Computed values

amorphous InGaZnO4, O atom (bonded to 2 In, 1 Ga and 1 Zn; 3.08 Å from the defect) at interstitial H (charge +1; as a hydroxyl; nearest metals In at 2.4 Å, Zn at 2.5 Å, Zn at 2.6 Å, In at 2.6 Å and Ga at 2.7 Å); LAK on r2SCAN geometries (remark: such values missed their lab check; a learned potential made the glass); quadrupole coupling C_Q of ¹⁷O: 3.14 MHz